Computed values

Sn2SiGeN4 (Cm); DFT-LDA (remark: doubtful: it includes the strain energy of another functional's geometry); formation energy referenced to the Ima2 phases of SnGeN2 and SnSiN2: 1.337 meV atom⁻¹